* C$_{30}$H$_{24}$N$_{10}$O$_2$ (P$\bar{1}$): r2SCAN+rVV10 field gradient Vzz (O) 14.8 ×10²¹ V/m², field gradient's asymmetry (O) 0.73, quadrupole coupling size (O) 9.15 MHz, highest NQR line (O) 2.53 MHz
* NaBa3TaO6 (R-3c): DFT-r2SCAN field gradient Vzz (O) -0.55 ×10²¹ V/m², field gradient's asymmetry (O) 0.75, quadrupole coupling size (O) 0.339 MHz, highest NQR line (O) 0.094 MHz
* AgSbF7 (Pnma): DFT-r2SCAN electrons per atom (filled shells, Ag 4d) 9.3, band centre from the valence band top (filled shells, Ag 4d) -1.81 eV, electrons per atom (filled shells, Sb 5s) 0.6, band centre from the valence band top (filled shells, Sb 5s) -8.04 eV, electrons per atom (filled shells, Sb 5p) 0.8, band centre from the valence band top (filled shells, Sb 5p) -4.84 eV
* orthopyroxene MgGeO$_3$: DFT-r2SCAN hole mass (along a) 6.2 m_e, hole mass (along b) 21 m_e, hole mass (along c) 28 m_e
* Sc$_2$Ni$_2$Si (C2/c): DFT-r2SCAN interband ε2 (0.5 eV) 84, interband ε2 (0.75 eV) 54, interband ε2 (1 eV) 35, interband ε2 (1.25 eV) 23, interband ε2 (1.5 eV) 22, interband ε2 (2 eV) 17
* Sc$_4$FePd$_3$ (P4/mmm): DFT-r2SCAN colour CIELAB (L*) 74, colour CIELAB (a*) 5, colour CIELAB (b*) 12, colour CIELAB (C*) 13
* NiCuIn$_4$ (P4/mmm): DFT-r2SCAN shear modulus 38.6 GPa, Young's modulus 100 GPa, Poisson ratio 0.30, density 8.01 g/cm³, hydrostatic bulk modulus 82.1 GPa, universal anisotropy index 0.01
* FeNi$_2$ (Cmcm): DFT-r2SCAN theoretical band gap 0.00 eV
* EuUO$_3$ (Pnma): r2SCAN+U sizes of spin moments (with spin-orbit coupling, Eu) 6.62 μB, sizes of spin moments (with spin-orbit coupling, U) 1.64 μB, net spin moment (with spin-orbit coupling) 8.88 μB per formula unit
* ZnBeTe$_2$ (P$\bar{4}$m2): r2SCAN+rVV10 shifted to the HSE06 gap refractive index at 589 nm (across c) 2.87, refractive index at 589 nm (along c) 2.89
* AgMnV$_2$O$_7$ (C2): r2SCAN+U shear modulus 30.1 GPa, Young's modulus 80.8 GPa, Poisson ratio 0.34, density 4.37 g/cm³, hydrostatic bulk modulus 75.4 GPa, universal anisotropy index 1.6
* SrMg$_{11}$Cu (C2/m): DFT-r2SCAN colour CIELAB (L*) 93, colour CIELAB (a*) -1, colour CIELAB (b*) 0.00, colour CIELAB (C*) 1
* NaLaOsO$_6$ (P312): r2SCAN+SOC valence spin splitting 14 meV, conduction spin splitting 0.00 meV, conduction spin splitting coefficient α 0.08 eV Å
* NiPdBi2 (P-3m1): DFT-r2SCAN field gradient Vzz (Ni) -2.77 ×10²¹ V/m², field gradient's asymmetry (Ni) 0.00, quadrupole coupling size (Ni) 10.9 MHz, highest NQR line (Ni) 5.43 MHz, field gradient Vzz (Pd) -5.67 ×10²¹ V/m², field gradient's asymmetry (Pd) 0.00
* Hf$_2$BC (Cmcm): DFT-r2SCAN reflectance (450 nm) 41 %, reflectance (550 nm) 45 %, reflectance (633 nm) 44 %, reflectance (650 nm) 44 %
* Rb$_3$LaBr$_6$ (P2$_1$/c): r2SCAN+rVV10 energy above hull 47 meV/atom, cohesive energy 3.67 eV/atom, density 3.67 g/cm³
* CoPaI$_6$ (P$\bar{3}$1m): r2SCAN+U+rVV10 magnetic moment 0.00 μB/atom
* 4H-ZnS (P63mc): GW (G0W0 from r2SCAN) theoretical band gap 3.71 eV [measured: band gap 3.85 eV (4H)]
* Sr2MnMoO6 (P21/c): r2SCAN+U magnetic moment 0.00 μB/atom
* Mn$_3$C$_2$ (R$\bar{3}$c): DFT-r2SCAN magnetisation 1.65 T, spin polarisation at Fermi level -28 %
* YScAg$_4$ (Cmmm): DFT-r2SCAN absorption of a small sphere in water (400 to 700 nm) 20 μm²/μm³, absorption of a small sphere in water (700 to 1350 nm) 6.9 μm²/μm³
* TaMo$_4$Si$_3$ (I4/mcm): DFT-r2SCAN mean interband ε2 from 800 to 2500 nm 52
* Zr6SnSb2 (P-62m): DFT-r2SCAN unscreened plasma energy of free electrons 1.65 eV, lowest plasmon 16.70 eV, plasmonic quality −ε1/ε2 at 633 nm 0.52, sunlight absorbed by an opaque piece 44 %, daylight through a 10 nm film 37 %, width of hyperbolic range 0.00 eV
* Zr$_3$I$_2$Br$_4$ (P3m1): DFT-HSE06 theoretical band gap 0.80 eV